{"compound": "GeCrTe3", "space_group": "R-3, no. 148", "system": "2D slab, number of layers: 1", "method": "r2SCAN+D3(BJ)", "hole eff. mass (directional harmonic avg.) [mₑ]": 0.214, "largest atomic spin magnetic moment [μ_B]": 3.318}
{"compound": "chalcopyrite AgAlTe2", "method": "GGA-PBE", "hole eff. mass (directional harmonic avg.) [mₑ]": 0.241}
{"compound": "Sr3CaZn2N4", "space_group": "Amm2", "method": "r²SCAN", "remark": "doubtful", "hole eff. mass (directional harmonic avg.) [mₑ]": 0.823}
{"compound": "Ga2ScAlO6", "space_group": "R3, no. 146", "method": "GGA-PBEsol", "remark": "doubtful", "hole eff. mass (directional harmonic avg.) [mₑ]": 1.868}
{"compound": "LiCu2VS4", "space_group": "P-42m, no. 111", "method": "BLYP", "hole eff. mass (directional harmonic avg.) [mₑ]": 0.926}
{"compound": "ordered W0.5Mo0.5Te2", "space_group": "Pmmn, no. 59", "method": "DFT-LDA", "remark": "doubtful", "hole eff. mass (directional harmonic avg.) [mₑ]": 1.487}
{"compound": "Pb6TeS2Se3", "space_group": "Cm, no. 8", "method": "GGA-PBE", "hole eff. mass (directional harmonic avg.) [mₑ]": 0.390, "ΔH_mix relative to Pb2SSe (Cm) and Pb2TeSe (Cm) [meV per atom]": 5.247, "shear modulus (VRH average) [GPa]": 15.25, "isotropic Young's modulus in the Voigt–Reuss–Hill (VRH) scheme [GPa]": 38.47, "maximum phonon frequency at Γ (simulation cell) [1/cm]": 187.4, "isotropic Poisson ratio (VRH)": 0.262}
{"compound": "CsTl3Pb4Br12", "space_group": "Pm", "method": "GGA-PBE", "remark": "doubtful", "hole eff. mass (directional harmonic avg.) [mₑ]": 1.909}
{"compound": "BaSrF2I2", "space_group": "Imma", "method": "LAK", "remark": "doubtful", "hole eff. mass (directional harmonic avg.) [mₑ]": 1.090}
{"compound": "MgCd2C3N6", "space_group": "C2/m, no. 12", "method": "GGA-PBEsol", "hole eff. mass (directional harmonic avg.) [mₑ]": 0.869, "shear modulus (VRH average) [GPa]": 26.48, "isotropic Young's modulus in the Voigt–Reuss–Hill (VRH) scheme [GPa]": 72.93, "maximum phonon frequency at Γ (simulation cell) [1/cm]": 2073, "ΔH_mix relative to MgCN2 (R-3m) and CdCN2 (R-3m) [meV per atom]": 3.400, "isotropic Poisson ratio (VRH)": 0.377}
{"compound": "InGaSe2", "space_group": "P-3m1", "method": "r2SCAN+D3(BJ)", "hole eff. mass (directional harmonic avg.) [mₑ]": 0.221}
{"compound": "FeC2N2Te2", "space_group": "C2/m, no. 12", "system": "2D slab, number of layers: 1", "method": "GLLB-SC", "hole eff. mass (directional harmonic avg.) [mₑ]": 1.026}